band alignment in G0W0 (on r2SCAN's bands) run on LuSbO4 [Cmmm, No. 65], (0 1 0) facet finished: IP (G0W0) = 9.03 eV, G0W0 electron affinity of the most stable surface = 5.21 eV
band alignment in G0W0 (on r2SCAN's bands) run on Na2CdO2 [I4/mmm], (110) surface finished: IP (G0W0) = 5.93 eV, G0W0 electron affinity of the most stable surface = 2.61 eV
band alignment in G0W0 (on r2SCAN's bands) run on PbSnF8 [I-4, No. 82], (1 0 1) facet finished: IP (G0W0) = 13.18 eV, G0W0 electron affinity of the most stable surface = 7.74 eV
band alignment in G0W0 (on r2SCAN's bands) run on LiGaGeO4 [P4122, No. 91], (1 1 0) facet finished: IP (G0W0) = 8.46 eV, G0W0 electron affinity of the most stable surface = 2.71 eV
band alignment in G0W0 (on r2SCAN's bands) run on Ga2UO6 [P-31m, No. 162], (10-11) facet finished: IP (G0W0) = 9.15 eV, G0W0 electron affinity = 5.18 eV
band alignment in G0W0 (on r2SCAN's bands) run on rhombohedral perovskite mercury titanate [R-3c, No. 167], (01-15) facet finished: IP (G0W0) = 6.89 eV, G0W0 electron affinity of the most stable surface = 4.30 eV
band alignment in G0W0 (on r2SCAN's bands) run on ZnBeTe2 [Pmc21], (100) surface finished: IP (G0W0) = 6.08 eV, G0W0 electron affinity of the most stable surface = 3.22 eV
band alignment in G0W0 (on r2SCAN's bands) run on PbCdCl6 [P312, No. 149], (0001) facet finished: IP (G0W0) = 9.67 eV, G0W0 electron affinity of the most stable surface = 6.11 eV
band alignment in G0W0 (on r2SCAN's bands) run on V2MoO8 [Pmmn, No. 59], (0 0 1) facet finished: IP (G0W0) = 9.10 eV, G0W0 electron affinity of the most stable surface = 6.82 eV
band alignment in G0W0 (on r2SCAN's bands) run on HgCd2F6 [Immm, No. 71], (1 0 1) facet finished: IP (G0W0) = 9.89 eV, G0W0 electron affinity of the most stable surface = 4.85 eV
band alignment in G0W0 (on r2SCAN's bands) run on wurtzite gallium phosphide, (10-10) facet finished: IP (G0W0) = 6.04 eV, G0W0 electron affinity of the most stable surface = 3.68 eV; vs lab value: GaP (F-43m): ionisation energy = 6.01 eV, electron affinity = 4 eV (300 K)
band alignment in G0W0 (on r2SCAN's bands) run on LiTe2O4Cl [P4/mmm], (110) surface finished: IP (G0W0) = 7.55 eV, G0W0 electron affinity of the most stable surface = 5.94 eV
band alignment in G0W0 (on r2SCAN's bands) run on BaBiO2Br [P4/nmm, No. 129], (0 0 1) facet finished: IP (G0W0) = 7.56 eV, G0W0 electron affinity of the most stable surface = 4.80 eV
band alignment in G0W0 (on r2SCAN's bands) run on zirconium nitride fluoride (ZrNF) [P21/c, No. 14], (1 0 0) facet finished: IP (G0W0) = 6.49 eV, G0W0 electron affinity of the most stable surface = 2.98 eV
band alignment in G0W0 (on r2SCAN's bands) run on cadmium chloride (CdCl2) [P-3m1, No. 164], (0001) facet finished: IP (G0W0) = 9.80 eV, G0W0 electron affinity of the most stable surface = 3.83 eV
band alignment in G0W0 (on r2SCAN's bands) run on chalcopyrite CuBSe2, (1 1 0) facet finished: IP (G0W0) = 5.43 eV, G0W0 electron affinity = 3.18 eV
band alignment in G0W0 (on r2SCAN's bands) run on LiMgCl3 [P-31m, No. 162], (0001) facet finished: IP (G0W0) = 8.41 eV, G0W0 electron affinity of the most stable surface = -0.21 eV
band alignment in G0W0 (on r2SCAN's bands) run on PbZn4Sn3O12 [P1], (01-1) surface finished: IP (G0W0) = 8.98 eV, G0W0 electron affinity = 6.22 eV
band alignment in G0W0 (on r2SCAN's bands) run on vacancy-ordered double perovskite Cs2SnCl6 [Fm-3m], (111) surface finished: IP (G0W0) = 8.88 eV, G0W0 electron affinity of the most stable surface = 3.42 eV
band alignment in G0W0 (on r2SCAN's bands) run on TlAlF6 [R-3], (01-12) surface finished: IP (G0W0) = 13.05 eV, G0W0 electron affinity of the most stable surface = 6.17 eV
band alignment in G0W0 (on r2SCAN's bands) run on Cs2PdCl2F2 [Cmmm], (201) surface finished: IP (G0W0) = 7.65 eV, G0W0 electron affinity of the most stable surface = 2.79 eV
band alignment in G0W0 (on r2SCAN's bands) run on CaAs2O6 [P-31m, No. 162], (10-11) facet finished: IP (G0W0) = 9.78 eV, G0W0 electron affinity of the most stable surface = 3.09 eV